Relaxed structures from a DFT study of Br on S's site in Ge4SeS3 (P-1)

They can include metastable forms and reference structures, such as a clean host or a free molecule. Learned potentials proposed many of the starting structures, and made any amorphous part.

A periodic cell (BrGe72S53Se18, charge -1), relaxed in r2SCAN+rVV10:
144
Lattice="6.8548 8.5378 -10.6638 6.9353 8.5062 10.6651 10.3842 -8.4173 -10.6642" pbc="T T T"
Ge 14.537 1.191 -17.396
Ge 16.697 1.688 -14.892
Ge 13.002 4.757 -14.863
Ge 18.889 4.794 -14.564
Ge 14.224 -0.9 -14.533
Se 13.228 2.303 -14.376
S 21.292 5.146 -14.399
S 15.324 5.111 -14.344
S 12.374 5.105 -12.403
S 11.49 -3.442 -12.262
S 10.256 2.293 -12.261
S 18.53 5.04 -12.253
S 13.819 -0.63 -12.241
Br 16.42 2.096 -12.234
Ge 11.53 -0.974 -11.959
Ge 15.421 4.624 -11.995
Ge 10.006 4.702 -12.033
Ge 13.513 2.886 -11.887
Ge 18.341 7.353 -11.919
Ge 9.317 -1.653 -9.462
Ge 15.057 -1.596 -9.505
Ge 11.673 1.19 -9.465
Ge 19.651 4.043 -9.479
Ge 10.464 -7.313 -9.427
Ge 12.811 -4.498 -9.398
Ge 8.12 3.979 -9.431
Ge 10.447 6.793 -9.356
Ge 16.239 6.797 -9.42
Ge 21.998 6.857 -9.392
Ge 17.428 1.164 -9.323
Ge 13.861 4.038 -9.271
S 10.413 -4.905 -9.089
S 12.694 -2.079 -9.103
S 9.26 0.757 -9.113
S 15.03 0.81 -9.08
S 17.286 3.589 -9.074
S 8.06 6.401 -9.072
S 13.827 6.441 -9.052
S 19.616 6.458 -9.086
S 10.335 9.221 -9.088
S 16.127 9.241 -9.112
S 21.89 9.289 -9.095
S 11.509 3.606 -9.04
S 12.18 0.725 -7.053
S 7.547 -4.938 -7.026
Se 9.79 -2.055 -6.955
Se 15.562 -2.023 -6.991
S 6.403 0.7 -7.027
Se 20.155 3.644 -6.971
S 5.195 6.349 -7.032
S 10.963 6.401 -6.993
S 16.77 6.4 -7.023
Se 13.21 9.288 -6.959
Se 8.599 3.583 -6.939
Se 14.399 3.613 -6.855
Se 7.437 9.232 -6.915
Se 18.978 9.302 -6.938
Ge 6.533 -1.7 -6.751
Ge 9.924 -4.57 -6.727
Ge 12.308 -1.663 -6.725
Ge 8.782 1.05 -6.746
Ge 14.539 1.058 -6.717
Ge 5.334 3.947 -6.732
Ge 11.09 3.989 -6.679
Ge 16.931 4.009 -6.712
Ge 7.561 6.685 -6.702
Ge 13.337 6.771 -6.687
Ge 19.131 6.767 -6.705
Ge 9.963 9.649 -6.715
Ge 15.728 9.654 -6.748
Ge 8.433 -1.02 -3.968
Ge 14.24 -0.991 -3.978
Ge 5.036 1.873 -3.984
Ge 10.812 1.858 -3.962
Ge 16.584 1.935 -3.974
Ge 7.269 4.616 -3.972
Ge 18.827 4.683 -3.956
Ge 9.642 7.545 -3.964
Ge 15.457 7.598 -3.961
Ge 11.889 10.326 -3.985
Ge 17.669 10.351 -3.958
Ge 14.17 13.238 -4.003
Ge 13.043 4.665 -3.95
Se 5.173 -0.663 -3.761
Se 16.746 -0.591 -3.769
Se 4.017 4.956 -3.786
Se 9.782 5.007 -3.751
Se 8.755 10.641 -3.817
Se 14.393 10.714 -3.776
Se 10.948 -0.672 -3.731
S 7.41 2.211 -3.68
S 13.18 2.255 -3.666
S 18.958 2.276 -3.689
Se 15.557 5.063 -3.738
S 6.291 7.759 -3.73
S 12.017 7.912 -3.691
S 16.54 13.611 -3.73
S 17.82 7.957 -3.648
S 2.269 -0.646 -1.618
S 8.007 -0.615 -1.595
S 13.853 -0.582 -1.613
S 4.538 2.18 -1.617
S 10.315 2.199 -1.599
S 16.102 2.244 -1.603
S 6.862 5.004 -1.61
S 12.635 5.076 -1.591
S 9.179 7.844 -1.602
S 14.922 7.912 -1.606
S 11.52 10.739 -1.626
S 13.735 13.562 -1.627
Ge 11.316 13.163 -1.363
Ge 5.63 -0.982 -1.273
Ge 2.16 1.78 -1.336
Ge 7.924 1.818 -1.321
Ge 13.713 1.82 -1.319
Ge 4.465 4.63 -1.301
Ge 10.259 4.618 -1.265
Ge 16.062 4.667 -1.261
Ge 6.78 7.433 -1.348
Ge 12.534 7.508 -1.335
Ge 9.136 10.283 -1.293
Ge 14.833 10.33 -1.282
Ge 13.678 15.961 -1.283
Ge 5.853 1.138 1.223
Ge 11.645 1.139 1.217
Ge 10.475 6.8 1.222
Ge 8.2 3.938 1.273
Ge 13.966 3.983 1.27
Ge 12.812 9.623 1.279
S 5.808 3.544 1.565
S 11.581 3.566 1.564
S 8.101 6.359 1.568
S 13.864 6.405 1.552
S 10.425 9.213 1.574
S 12.686 12.045 1.567
S 2.947 3.506 3.625
S 8.719 3.521 3.63
Se 10.956 6.413 3.707
S 7.565 9.167 3.684
Ge 5.315 3.876 3.937
Ge 11.087 3.886 3.93
Ge 7.679 6.758 3.935
Ge 9.941 9.541 3.943
Ge 9.587 7.476 6.676

A periodic cell (BrGe32S23Se8, charge +1), relaxed in HSE06:
64
Lattice="2.3529 -11.3034 -0.0003 -11.5463 -0.0593 -0.0006 -3.515 2.8268 -10.6645" pbc="T T T"
Ge -6.89 -7.402 -9.403
Ge -1.144 -7.364 -9.446
Ge -8.039 -1.779 -9.389
Ge -2.293 -1.735 -9.394
Ge -10.3 -4.641 -9.33
Ge -4.554 -4.591 -9.321
Ge -11.483 1.013 -9.337
Ge -5.719 1.047 -9.338
S -3.487 -7.823 -9.092
S -12.709 -5.029 -9.076
S -10.411 -2.23 -9.054
S -9.252 -7.871 -9.042
S -6.94 -4.994 -9.035
S -4.654 -2.177 -9.036
S -13.873 0.619 -9.035
S -8.097 0.643 -9.048
S -9.781 -5.039 -6.993
S -4.017 -5.003 -6.994
S -10.943 0.603 -6.998
S -5.182 0.65 -7.003
Se -6.373 -7.794 -6.916
Se -0.565 -7.797 -6.892
Se -7.554 -2.137 -6.905
Se -1.765 -2.129 -6.908
Ge -9.572 -7.427 -6.68
Ge -3.882 -7.4 -6.743
Ge -7.411 -4.658 -6.676
Ge -1.651 -4.635 -6.725
Ge -10.794 -1.795 -6.692
Ge -5.048 -1.75 -6.683
Ge -8.577 0.975 -6.686
Ge -2.811 0.952 -6.676
Ge -1.636 -6.98 -4.514
Ge -9.882 -9.549 -3.971
Ge -4.112 -9.516 -3.97
Ge -7.651 -6.798 -4.002
Ge -11.099 -3.893 -3.954
Ge -8.857 -1.132 -3.952
Ge -3.083 -1.077 -3.984
Ge -5.338 -3.845 -3.949
Se -12.112 -0.763 -3.752
S -1.711 -9.256 -3.703
S -7.516 -9.197 -3.673
Se -10.852 -6.423 -3.742
Se -5.153 -6.377 -3.732
S -2.957 -3.479 -3.667
Se -6.346 -0.732 -3.718
S -8.737 -3.527 -3.629
S -4.655 -9.161 -1.598
S 1.207 -9.174 -1.586
S -8.027 -6.363 -1.611
Br -2.317 -6.289 -1.559
S -5.799 -3.519 -1.587
S -0.067 -3.439 -1.588
S -9.241 -0.704 -1.591
S -3.451 -0.699 -1.59
Ge -7.03 -9.605 -1.324
Ge -1.177 -9.577 -1.314
Ge -4.918 -6.795 -1.255
Ge -8.178 -3.942 -1.288
Ge -2.454 -3.627 -1.322
Ge -11.608 -1.091 -1.267
Ge -10.39 -6.827 -1.231
Ge -5.838 -1.108 -1.234

A periodic cell (BrGe32S23Se8, charge -1), relaxed in HSE06:
64
Lattice="2.3529 -11.3034 -0.0003 -11.5463 -0.0593 -0.0006 -3.515 2.8268 -10.6645" pbc="T T T"
Ge -6.848 -7.426 -9.424
Ge -1.079 -7.413 -9.441
Ge -10.244 -4.64 -9.428
Ge -2.288 -1.766 -9.435
Ge -5.694 0.986 -9.408
Ge -4.482 -4.664 -9.315
Ge -8.074 -1.764 -9.268
Ge -11.453 0.982 -9.34
S -9.208 -7.899 -9.058
S -3.441 -7.877 -9.087
S -12.661 -5.056 -9.092
S -6.88 -5.026 -9.034
S -10.41 -2.223 -9.006
S -4.637 -2.234 -9.041
S -13.848 0.593 -9.049
S -8.092 0.632 -9.006
S -9.736 -5.067 -7.043
S -3.951 -5.053 -6.988
S -10.932 0.593 -6.982
S -5.131 0.599 -7.026
Se -6.329 -7.813 -6.915
Se -0.569 -7.792 -6.904
Se -7.513 -2.178 -6.864
Se -1.769 -2.149 -6.923
Ge -3.817 -7.458 -6.731
Ge -9.592 -7.445 -6.69
Ge -7.381 -4.721 -6.692
Ge -1.579 -4.669 -6.737
Ge -4.983 -1.78 -6.695
Ge -8.564 0.974 -6.652
Ge -2.781 0.97 -6.684
Ge -10.821 -1.804 -6.647
Ge -1.7 -6.92 -4.168
Ge -5.455 -3.802 -4.079
Ge -8.873 -1.125 -3.951
Ge -9.829 -9.59 -3.888
Ge -4.123 -9.484 -3.87
Ge -7.61 -6.802 -3.938
Ge -3.12 -1.063 -3.942
Se -10.813 -6.46 -3.78
Ge -11.119 -3.904 -3.845
Se -6.346 -0.735 -3.818
S -1.68 -9.264 -3.707
Se -5.127 -6.296 -3.724
S -8.722 -3.532 -3.713
S -3.113 -3.466 -3.674
Se -12.121 -0.823 -3.707
S -7.455 -9.2 -3.616
S -5.924 -3.409 -1.668
S -4.5 -9.322 -1.558
S 1.205 -9.185 -1.556
S -8.051 -6.307 -1.594
S -9.203 -0.756 -1.595
S -3.546 -0.667 -1.593
Br -1.999 -6.567 -1.532
S 0.098 -3.565 -1.53
Ge -8.359 -3.885 -1.359
Ge -6.813 -9.626 -1.284
Ge -1.214 -9.557 -1.325
Ge -10.397 -6.818 -1.264
Ge -3.251 -3.831 -1.334
Ge -5.965 -0.907 -1.323
Ge -4.71 -5.952 -1.247
Ge -11.566 -1.304 -1.235

A periodic cell (BrGe32S23Se8, charge +1), relaxed in DD-RSH-CAM:
64
Lattice="2.3529 -11.3034 -0.0003 -11.5463 -0.0593 -0.0006 -3.515 2.8268 -10.6645" pbc="T T T"
Ge -1.145 -7.365 -9.462
Ge -6.891 -7.402 -9.413
Ge -8.041 -1.778 -9.399
Ge -2.295 -1.735 -9.403
Ge -10.299 -4.643 -9.335
Ge -4.553 -4.593 -9.326
Ge -11.481 1.011 -9.343
Ge -5.718 1.045 -9.344
S -3.49 -7.824 -9.096
S -12.711 -5.027 -9.082
S -10.413 -2.23 -9.057
S -8.098 0.645 -9.053
S -9.255 -7.872 -9.045
S -6.941 -4.992 -9.04
S -4.656 -2.178 -9.038
S -13.874 0.62 -9.04
S -9.78 -5.04 -6.993
S -4.017 -5.003 -6.993
S -10.943 0.602 -6.998
S -5.182 0.649 -7.003
Se -6.376 -7.792 -6.917
Se -0.566 -7.796 -6.898
Se -7.557 -2.135 -6.905
Se -1.767 -2.128 -6.908
Ge -9.569 -7.429 -6.675
Ge -3.88 -7.402 -6.74
Ge -7.409 -4.66 -6.672
Ge -1.649 -4.637 -6.723
Ge -10.791 -1.797 -6.687
Ge -5.046 -1.751 -6.678
Ge -8.576 0.973 -6.682
Ge -2.809 0.951 -6.674
Ge -1.639 -6.978 -4.524
Ge -9.883 -9.548 -3.974
Ge -4.113 -9.513 -3.971
Ge -7.652 -6.796 -4.007
Ge -11.102 -3.892 -3.954
Ge -5.34 -3.843 -3.952
Ge -8.859 -1.131 -3.956
Ge -3.085 -1.077 -3.989
Se -12.11 -0.766 -3.752
S -1.711 -9.256 -3.703
S -7.515 -9.196 -3.674
Se -10.851 -6.424 -3.738
Se -5.15 -6.378 -3.73
S -2.958 -3.479 -3.668
Se -6.344 -0.734 -3.717
S -8.739 -3.526 -3.629
S -4.654 -9.162 -1.591
S 1.208 -9.176 -1.581
S -8.023 -6.362 -1.608
Br -2.314 -6.29 -1.558
S -5.798 -3.52 -1.582
S -0.067 -3.44 -1.581
S -9.238 -0.704 -1.588
S -3.448 -0.701 -1.587
Ge -7.031 -9.604 -1.319
Ge -1.179 -9.575 -1.308
Ge -8.179 -3.94 -1.282
Ge -2.458 -3.624 -1.315
Ge -11.606 -1.091 -1.259
Ge -10.387 -6.826 -1.219
Ge -4.918 -6.793 -1.243
Ge -5.836 -1.108 -1.224

A periodic cell (BrGe32S23Se8, charge -1), relaxed in DD-RSH-CAM:
64
Lattice="2.3529 -11.3034 -0.0003 -11.5463 -0.0593 -0.0006 -3.515 2.8268 -10.6645" pbc="T T T"
Ge -1.081 -7.412 -9.454
Ge -6.851 -7.426 -9.434
Ge -10.241 -4.644 -9.435
Ge -2.291 -1.766 -9.445
Ge -5.689 0.981 -9.41
Ge -4.48 -4.668 -9.32
Ge -8.078 -1.765 -9.272
Ge -11.452 0.979 -9.344
S -9.212 -7.9 -9.062
S -3.445 -7.879 -9.093
S -12.664 -5.053 -9.101
S -13.851 0.596 -9.055
S -6.881 -5.024 -9.04
S -10.414 -2.224 -9.006
S -4.64 -2.235 -9.043
S -8.093 0.631 -9.008
S -9.735 -5.066 -7.04
S -3.951 -5.054 -6.987
S -10.933 0.593 -6.979
S -5.129 0.597 -7.021
Se -6.332 -7.81 -6.915
Se -0.574 -7.789 -6.904
Se -7.517 -2.176 -6.862
Se -1.774 -2.146 -6.923
Ge -3.816 -7.461 -6.731
Ge -9.591 -7.445 -6.685
Ge -7.379 -4.723 -6.69
Ge -1.578 -4.67 -6.738
Ge -4.982 -1.782 -6.691
Ge -2.778 0.968 -6.681
Ge -10.823 -1.805 -6.641
Ge -8.563 0.973 -6.648
Ge -1.7 -6.918 -4.188
Ge -5.452 -3.803 -4.08
Ge -8.876 -1.124 -3.956
Ge -9.83 -9.589 -3.889
Ge -4.121 -9.483 -3.872
Ge -7.611 -6.8 -3.943
Ge -3.123 -1.059 -3.947
Se -10.809 -6.461 -3.779
Ge -11.12 -3.905 -3.848
Se -6.344 -0.738 -3.816
S -1.68 -9.263 -3.706
Se -5.122 -6.302 -3.728
S -8.723 -3.531 -3.713
S -3.108 -3.464 -3.678
Se -12.119 -0.826 -3.705
S -7.454 -9.199 -3.616
S -5.917 -3.417 -1.658
S -4.498 -9.317 -1.552
S -8.046 -6.305 -1.59
S -9.202 -0.754 -1.592
S -3.545 -0.671 -1.588
S 1.205 -9.186 -1.549
Br -1.999 -6.56 -1.533
S 0.093 -3.568 -1.524
Ge -8.362 -3.882 -1.352
Ge -6.814 -9.622 -1.277
Ge -1.216 -9.557 -1.318
Ge -10.396 -6.817 -1.253
Ge -3.238 -3.819 -1.333
Ge -5.965 -0.906 -1.313
Ge -4.716 -5.964 -1.241
Ge -11.566 -1.303 -1.225
